Mn at the In position in InP (charge -1, spin 5/2, about Td symmetry, nucleus: P with 4 In at 2.55 to 2.57 Å, 4.89 Å from the atom with the most spin, mean of 12 alike) was studied in PBEsol on HSE06 geometries (remark: the isotropic part lacks core polarization; in a test radical the isotropic part was over 25% off the all-electron value), where its isotropic ³¹P hyperfine coupling a equals 0.89 MHz and its axial ³¹P hyperfine coupling b (A∥ = a + 2b) equals 0.25 MHz.
Mg on Ga's site next to interstitial H in zinc-blende GaP (F-43m) (charge -1, spin 1/2, about Cs symmetry, nucleus: P with 4 Ga at 2.35 to 2.37 Å, 2.37 Å from the atom with the most spin) was studied in r2SCAN on HSE06 geometries (remark: this charge is never the stable one; the isotropic part lacks core polarization), where its isotropic ³¹P hyperfine coupling a equals 181 MHz and its axial ³¹P hyperfine coupling b (A∥ = a + 2b) equals 15.9 MHz.
B at the Si position neighboring P at the Si position in hafnon (HfSiO4) (charge -1, spin 1/2, about C1 symmetry, nucleus: P with 4 O at 1.60 to 1.68 Å, part of the defect and with the most spin) was studied in r2SCAN on HSE06 geometries (remark: this charge is never the stable one; the isotropic part lacks core polarization), where its isotropic ³¹P hyperfine coupling a equals 2922 MHz and its axial ³¹P hyperfine coupling b (A∥ = a + 2b) equals 128 MHz.
Within PBEsol on HSE06 geometries, Cd on Ga's site next to P on N's site in wurtzite GaN (P63mc) (charge 0, spin 1/2, about Cs symmetry, nucleus: P with 3 Ga at 2.22 to 2.23 Å and 1 Cd at 2.42 Å, part of the defect and with the most spin) (remark: the isotropic part lacks core polarization; in a test radical the isotropic part was over 25% off the all-electron value) is found to have an isotropic ³¹P hyperfine coupling a of 112 MHz and an axial ³¹P hyperfine coupling b (A∥ = a + 2b) of 159 MHz.
The P–vacancy pair (E center) in Ge (at the measured lattice, charge -2, spin 1/2, about Cs symmetry, nucleus: P with 3 Ge at 2.38 Å, part of the defect, 3.62 Å from the atom with the most spin) was studied in DD-PBE0 on HSE06 geometries (remark: probably depends on the cell's size; sensitive to the k-mesh; the isotropic part lacks core polarization), where its isotropic ³¹P hyperfine coupling a equals -4.21 MHz and its axial ³¹P hyperfine coupling b (A∥ = a + 2b) equals 1.04 MHz.
P at the C position neighboring an O interstitial defect in 4H-SiC (No. 186) (4H polytype, charge 0, spin 1/2, on the quasi-cubic site of C, about C1 symmetry, nucleus: P with 1 O at 1.56 Å and 3 Si at 2.11 to 2.14 Å, part of the defect, 2.91 Å from the atom with the most spin) was studied in HSE06 (remark: this charge is never the stable one; probably depends on the cell's size; sensitive to the k-mesh; the isotropic part lacks core polarization), where its isotropic ³¹P hyperfine coupling a equals 121 MHz and its axial ³¹P hyperfine coupling b (A∥ = a + 2b) equals 16.7 MHz.